Simulation summary

When a free-standing (010) slab of antipolar orthorhombic (Pbca) Hf0.5Zr0.5O2 with 6 cation layers (indexed on a 10.0 × 5.2 × 5.1 Å cell, Hf and Zr in alternate planes, at +3% biaxial strain, bare) is calculated with r2SCAN+rVV10 (remark: not checked against measurements; it may have no barrier to the lower form; only metastable), the E_rel with respect to the lowest minimum located for this film is 53 meV per cation and the unsigned vacuum potential jump ΔV_vac between opposite faces is 0.04 eV.